CeMg in Pm-3m, +1.6% uniaxial strain along [001] | PET-OMat-S (machine-learned potential) | lowest optical-branch frequency at the BZ center (negative for an imaginary mode): 215.2 cm-1
Pd2Pt2GeSi in P-6m2 | PET-OMat-S (machine-learned potential) | lowest optical-branch frequency at the BZ center (negative for an imaginary mode): -108.6 cm-1
Ta2SrBaO6 in P4/mmm, No. 123 | DFT-PBEsol | lowest optical-branch frequency at the BZ center (negative for an imaginary mode): 74.62 cm-1
CSi5N8 in R-3m, No. 166 | GFN1-xTB (tight binding) | lowest optical-branch frequency at the BZ center (negative for an imaginary mode): -699.4 cm-1